First-principles data

## α-cristobalite SiO2(101) with 4.9 single silanols per nm², reaction O-SiMe2(NMe2)* + H → O-SiMe(NMe2)(CH2)* + H2 (hydrogen abstraction by a radical; following O-H* + SiMe2(NMe2)2 → O-SiMe2(NMe2)* + HNMe2; the grafted Si is bonded to one O of the surface), 1.63 nm² cell
ωB97M-V//r2SCAN+rVV10 with a CCSD(T) cluster correction results
remark: not checked against measurements
adsorption energy before reaction (negative if bound): 0.00 eV
reaction energy (from the separated reactants to the separated products): -0.04 eV
reaction energy (from the separated reactants to the adsorbed products, before desorption): -0.12 eV
desorption energy of the gaseous product: 0.08 eV